First-principles data

| Compound | Space group | Method | Average volume per atom [Å3/atom] |
|---|---|---|---|
| tetragonal Ta₂Mn intermetallic | I4/mmm | HSE03+SOC | 16 |
| monoclinic BeMg₃SeS₃ | Cm | GGA-PBEsol | 21 |